Calculated properties

## Na2(NH3)H2 [Cm]
r²SCAN+rVV10 results
density: 1.14 g/cm³
energy above competing phases: 60 meV/atom
cohesive energy: 2.62 eV/atom

## Ca2Cu6P5 [I4/mmm]
DFT-r2SCAN results
density: 5.26 g/cm³
energy above competing phases: 1 meV/atom
cohesive energy: 3.97 eV/atom
states at Fermi level: 0.17 per eV per atom

## SmMgGe [I4/mmm]
DFT-r2SCAN results
remark: 4f moments left out
net moment: 0.0 μB per atom

## Y2MgZrO6 [P21/c]
DFT-HSE06 results
calculated band gap: 6.2 eV

## zinc-blende CdSe [F-43m], Cl on Se's site
a hydrogen-like model (on r²SCAN+rVV10's band mass) results
remark: a hydrogen-like estimate
defect's deepest level by HSE06, from the nearer band edge: 0.01 eV
Cl's donor level below the conduction-band bottom, by HSE06: 0.01 eV

## Ti2SnN [P63/mmc]
OFR2 results
energy of formation: -1.2 eV per atom

## La2NiCu2 [Cmcm], (010) surface
RPBE results
adsorption energy of N by RPBE: -0.84 eV

## (010) LiSn2O3(OH)3 surface [Pnma]
r²SCAN+rVV10 results
surface energy: 0.9 J/m²